HfNb2N (space group P4/nmm), +3% biaxial strain in the (001) plane, other dimensions held / r2SCAN meta-GGA (remark: doubtful: the average over energy may be far from the value at the Fermi level itself, and can even change the other way) / D(E) averaged from about 0.2 eV below to about 0.2 eV above E_F: 0.693 states/eV per atom
IrBaSiO₆ (space group P312), +1% [11-20] uniaxial strain / r²SCAN+rVV10 / D(E) averaged from about 0.2 eV below to about 0.2 eV above E_F: 0.204 states/eV per atom / spin polarisation of the electronic states near the Fermi level: 62.59 % / largest local spin magnetic moment μ_spin: 1.251 μB / E_strained − E_unstrained: 0.675 meV per atom / uniaxial stress (tension positive): 1.554 GPa
HfCo₂Si₂ (space group I4/mmm) / r²SCAN+SOC / D(E) averaged from about 0.2 eV below to about 0.2 eV above E_F: 0.429 states/eV per atom
Sn₅Ge₄Si (space group R3m) / PBEsol+D3(BJ) / D(E) averaged from about 0.2 eV below to about 0.2 eV above E_F: 0.150 states/eV per atom
Ga₃Rh₂Pd (space group P4/mmm) / DFT (PBEsol) / D(E) averaged from about 0.2 eV below to about 0.2 eV above E_F: 0.373 states/eV per atom / direction-averaged Drude plasma frequency: 5.067 eV / intraband plasma energy for polarisation parallel to the basal plane: 4.535 eV / unscreened plasma frequency along c: 5.990 eV / directionally averaged resistivity–mean free path product: 13.99 10⁻¹⁶ Ω m² / ρ_0λ within the basal plane: 16.45 10⁻¹⁶ Ω m²
α-Ti (space group P63/mmc), +2% uniaxial strain along [0001] / DFT-LDA / D(E) averaged from about 0.2 eV below to about 0.2 eV above E_F: 1.150 states/eV per atom / average band velocity magnitude at E_F: 2.677 10⁵ m/s / E_strained − E_unstrained: 3.047 meV per atom / uniaxial stress (tension positive): 2.777 GPa
MoPt2-type Ni₂V, ε_biax = -1.6% in the (010) plane / DFT (PBEsol) / D(E) averaged from about 0.2 eV below to about 0.2 eV above E_F: 0.821 states/eV per atom / average band velocity magnitude at E_F: 3.697 10⁵ m/s / E_strained − E_unstrained: 4.192 meV per atom / average in-plane stress (σ_xx + σ_yy)/2 (tensile > 0): -3.977 GPa
MoVO₂ (space group R-3m) / HSE06 hybrid DFT / D(E) averaged from about 0.2 eV below to about 0.2 eV above E_F: 0.362 states/eV per atom / average band velocity magnitude at E_F: 5.427 10⁵ m/s